Computed values

At the PBEsol level, chalcopyrite AlAgSe2 (110) (6.3 Å thick film) shows a surface formation energy of 0.38 J m-2.

At the SevenNet-0 (machine-learned potential) level, titanium incorporated on the tantalum sublattice (Ti_Ta) in WTaN2 in Pmm2 (1/8 substitution) shows a substitutional energy of -1.53 eV.

According to PBEsol, carbon incorporated on the phosphorus sublattice (C_P) in Nb4As3P in Cm (1/6 substitution) has a substitutional energy of 2.82 eV.

At the r2SCAN+D3(BJ) level, Ta2LiNaO6 in R3 shows a theoretical band gap E_g of 5.13 eV.

At the PBEsol level, CuZrSiAs in P4/nmm shows a volume of 15.8 Å3/atom.

At the HSE06+D3(BJ) level, Ga2InAs2Sb in P3m1 shows a theoretical band gap E_g of 0.00 eV.

According to optB88-vdW, TiO2 (001) in Pnma (4.5 Å thick film) (remark: doubtful: it includes the strain energy of another functional's geometry) has a surface formation energy of 0.82 J m-2. Experiment gives TiO2 (rutile, P42/mnm) a mean surface energy of 2.2 J/m² (calorimetry).

At the revPBE level, VNbTa2O10 in Pm (remark: doubtful) shows a m_e* of 1.58 m0.

At the HSE06@PBE level, Ge2SiN4 (010) in P21/m (7.5 Å thick film) shows an E_vac − E_VBM of 6.71 eV.

At the revPBE level, BiIn in P4/nmm (remark: doubtful) shows a density of states N(E) averaged over approximately E_F ± 0.2 eV of 0.278 states/eV per atom.

At the PET-MAD-S 1.6 (machine-learned potential) level, In5AlP2As3Sb in Cm shows a formation energy from the elements of -0.36 eV atom⁻¹.

According to SCAN, HfVO4 in Pc has a max. atomic spin moment m_s of 1.009 μB.

At the PBEsol level, the (110) surface of MgCuSn in F-43m (6.5 Å film) (remark: doubtful) shows a density of states N(E) averaged over approximately E_F ± 0.2 eV of 0.417 states/eV per atom.

At the PBEsol level, NbZr2N3 in Immm shows a density of states N(E) averaged over approximately E_F ± 0.2 eV of 0.348 states/eV per atom.

At the PBE level, Ge3SiO8 in C2/m shows a theoretical largest spacing between adjacent energy levels near the Fermi level of 1.887 eV and a theoretical energy separation between the highest filled and lowest empty states of 1.887 eV.

According to r²SCAN, AlY3N4 in P-43m (remark: doubtful: it includes the strain energy of another functional's geometry) has a formation energy from the elements of -1.55 eV atom⁻¹.